First-principles data

cesium rubidium yttrium selenide (CsRbY2Se4) in P-6m2
functional: SevenNet-0 (machine-learned potential)
heat of formation: -1.76 eV/atom

Mn3Si2 in R-3m
functional: r2SCAN meta-GGA
heat of formation: -0.15 eV/atom